Within HSE06 hybrid DFT, a calcium–nitrogen defect pair (Ca(Hf)–N(O)) in monoclinic HfO2 (charge +1, spin 1, on the O site with 3 Hf at a mean 2.08 Å, about C1 symmetry, nucleus: Hf with 7 O at 2.03 to 2.36 Å, 3.13 Å from the atom with the most spin) is found to have a Voronoi atomic spin population ρ of 0.014 electrons, a PAW-sphere s spin population of the atom of 0.001 electrons, a site-projected net spin of p character (PAW sphere) of 0.002 electrons and an atomic d spin population ρd (PAW sphere) of 0.009 electrons.